First-principles data

[DFT (r2SCAN)] Mn3FeBeB3 in Pm: theoretical density = 6.35 g cm⁻³, cohesive energy = 4.92 eV atom⁻¹, electronic density of states at the Fermi level N(EF) = 0.203 per eV per atom
[r2SCAN+rVV10] Tl2RuCl6 in I4/mmm: E_f = -1.1 eV atom⁻¹
[DFT (r2SCAN)] Ca3MoO6 in P21/c: theoretical density = 4.06 g cm⁻³, formation energy with respect to competing phases = 8 meV atom⁻¹, cohesive energy = 5.83 eV atom⁻¹
[r2SCAN+rVV10] K2PdBr3F in Amm2: theoretical density = 3.89 g cm⁻³, formation energy with respect to competing phases = 14 meV atom⁻¹, cohesive energy = 3.24 eV atom⁻¹
[DFT (r2SCAN)] Ba2Mg12Ru3Sn2 in R-3m: mean atomic volume = 22 Å³ per atom
[r2SCAN+rVV10] AcSnN in P21/c: theoretical density = 8.27 g cm⁻³, formation energy with respect to competing phases = 17 meV atom⁻¹, cohesive energy = 4.92 eV atom⁻¹
[DFT (PBE)] Ba2P7Cl in P21/m: calculated energy gap = 1.5 eV
[DFT (PBE)] Sr(OH)F·H2O in Pmc21, compare: mixture: equilibrium volume V0 (GGA-PBE) = 10.54 Å³ per atom, formation energy (DFT-PBE) = -1.913 eV atom⁻¹